Computed values

When As migration along O-Si⁴⁺-O at the Si(110)/SiO2 interface under +2.4% strain (model C, around site 5, Si-O-Si angles 129° and 154°) is calculated with HSE, the energy change in the hop is -0.440 eV.

We ran HSE06 (CP2K, on relaxed structures, force limit: 0.03, spin orbit: False) on Si migration along the O–Ir–O path (Ir replacing Si⁴⁺) at the Si(110)/SiO2 interface (model D, around site 29, Si–O–Si angles of 158° and 144°) and found that its energy change in the hop is -0.950 eV.

When Ge transfer between bridging O atoms on the same Si⁴⁺ (Si–O–Si angles 127° and 132°) around site 30 in a-SiO2 model A is calculated with HSE, the energy change in the hop is 1.52 eV.

When the C diffusion hop along (NH)_O–Si⁴⁺–O in Si(001)/SiO2 interface model A (around site 28, ∠Si–O–Si = 148° and 148°) is calculated with HSE06 (CP2K, on relaxed structures, arrangements: 3), the energy change in the hop is 0.890 eV.

When B hopping along Se(for O)-Si⁴⁺-O at a Si(001)/SiO2 interface, model B (around 27: Si-O-Si 153° and 144°) is calculated with HSE06 (VASP, on relaxed structures, arrangements: 3), the energy change in the hop is 1.33 eV.

When P migration along the Si⁰–Si³⁺–O path at the Si(001)/SiO2 interface (model A, entry 5, Si–Si = 2.33 Å, Si–O–Si = 131°) is calculated with r²SCAN (CP2K, relaxed), the energy change in the hop is 2.69 eV.

When Li migration in the +1 charge state along O-Si⁴⁺-O at the Si(001)/SiO2 interface (model B, around site 22, Si-O-Si angles 150° and 152°) is calculated with r²SCAN (CP2K, relaxed, cutoff ry: 1200, force limit: 0.02), the energy change in the hop is -0.540 eV.

When sodium moving across linkage 15 (Si²⁺-O-Si⁴⁺, bond angle of 142 degrees) at the interface between Si(001) and SiO2 (model A, system charge +1) is calculated with HSE06 (CP2K, on relaxed structures, auxiliary basis: admm-tzp, cutoff ry: 2400, force limit: 0.015, mesh: 1), the energy change in the hop is 1.11 eV.

When Pb hopping along Si⁰-Ge(for Si³⁺)-O at a Si(111)/SiO2 interface, model A (entry 1: Si-Si 2.34 Å, Si-O-Si 117°) at +2.5% strain is calculated with PET-MAD (a learned potential), the energy change in the hop is 1.79 eV.

We ran r²SCAN (VASP, on a learned potential's structure, mesh: 2, spin orbit: False) on Ge hopping along B(for Si⁰)-Si³⁺-O at a Si(001)/SiO2 interface, model A (entry 25: Si-Si 2.34 Å, Si-O-Si 140°) and found that its energy change in the hop is -0.450 eV.

We ran PET-MAD (a learned potential) on P migration along O-Si⁴⁺-CH2 (CH2 substituting for O) at the Si(111)/SiO2 interface (model A, site 36, Si-O-Si angles 159° and 132°) and found that its energy change in the hop is -0.220 eV.

We ran r²SCAN (VASP, relaxed, cutoff ev: 600, force limit: 0.02, mesh: 3) on selenium migrating along the Ge-Si(II)-O linkage with germanium in place of Si(0) at the interface between Si(001) and SiO2 at a strain of -1.5% (model B, entry 21, Si-Si bond of 2.35 Å and Si-O-Si angle of 142°) and found that its energy change in the hop is 2.41 eV.

When B hopping along Si⁰-Si¹⁺-O at a thick rough Si(001)/SiO2 interface, model C (entry 45: Si-Si 2.35 Å, Si-O-Si 143°) is calculated with HSE06 (VASP, on a learned potential's structure, mesh: 2), the energy change in the hop is -1.00 eV.

When Si hopping along Si³⁺-O-Si⁴⁺ in amorphous SiO2 with an oxygen vacancy (across 4: Si-O-Si 119°) is calculated with r²SCAN (VASP, relaxed, arrangements: 3), the energy change in the hop is 0.120 eV.

We ran HSE06 (VASP, on relaxed structures, arrangements: 3) on oxygen diffusion through the O-Si⁴⁺-O unit at site 1 of a-SiO2 model E (Si-O-Si bond angles 112° and 160°) and found that its energy change in the hop is -0.260 eV.

We ran r²SCAN (VASP, on a learned potential's structure) on the Si⁰–Si³⁺–S migration pathway of boron, with sulfur in place of oxygen, for entry 4 (2.34 Å Si–Si bond, 124° Si–O–Si angle) in model E of the Si(110)–SiO2 interface at an applied strain of -3.0% and a net charge of +1 and found that its energy change in the hop is 0.03 eV.

We ran HSE on S hopping along O-Si⁴⁺-O in amorphous SiO2, model A (around 134: Si-O-Si 171° and 138°) and found that its energy change in the hop is -0.440 eV.

We ran HSE06 (VASP, on relaxed structures, arrangements: 3, force limit: 0.02, spin orbit: False) on Ga hopping along Si⁴⁺-O-Si⁴⁺ in amorphous SiO2 with an oxygen vacancy (across 47: Si-O-Si 167°) and found that its energy change in the hop is -0.650 eV.

When Bi hopping along Si³⁺-O-Si⁴⁺ at a Si(110)/SiO2 interface, model C (across 5: Si-O-Si 132°) is calculated with HSE06 (CP2K, on relaxed structures, arrangements: 3), the energy change in the hop is 0.06 eV.

When the aluminum jump along Si(IV)-O-Si(IV) in amorphous SiO2 model B (across bridge 27, Si-O-Si bond angle of 137°) is calculated with HSE06 (VASP, on relaxed structures, arrangements: 3, cutoff ev: 600, fock grid: Normal, mesh: 1), the energy change in the hop is -0.01 eV.

When Si hopping along CH2(for O)-Si⁴⁺-O at a Si(001)/SiO2 interface, model B (around 19: Si-O-Si 145° and 144°) is calculated with r²SCAN (VASP, on a learned potential's structure, mesh: 2), the energy change in the hop is 1.95 eV.

We ran HSE on the elementary Pb diffusion step along Si(+1)–O–Si(+4) at crossing 28 (150° Si–O–Si angle) of the model A Si(110)–SiO2 boundary and found that its energy change in the hop is 0.940 eV.

We ran PET-MAD (a learned potential) on the germanium jump along the O–C–O linkage, where carbon substitutes for Si⁴⁺, around site 12 (Si–O–Si bond angles 131° and 129°) in Si(110)–SiO2 interface model A strained by +4.0% and found that its energy change in the hop is 0.09 eV and its migration barrier is 1.68 eV.